Crystal & Symmetry & Case & Functional & Result \\
\hline
MgSrBaH$_{6}$ & P3m1, No. 156 & - & DFT (PBEsol) & average electronic part of the relative permittivity 5.098; directionally averaged long-wavelength refractive index 2.258; refractive index difference n$_{e}$ − n$_{o}$ 0.042 \\
TiSiNbGe3 & C2 & (100) surface, 6.4 Å film & mBEEF & calculated energy band gap 0.0 eV \\
Ta2Nb9 & C2/m & neutral Nb vacancy (site 4 of 5), 33-atom cell & DFT (r2SCAN) & average outward displacement of the defect's nearest neighbors -0.104 angstrom; greatest distance moved by any host atom 0.139 angstrom \\
Cu$_{3}$NiLa$_{3}$(100) slab & C2/m, No. 12 & 10.0 Å film & DFT (PBEsol) & calculated energy band gap 0.0 eV \\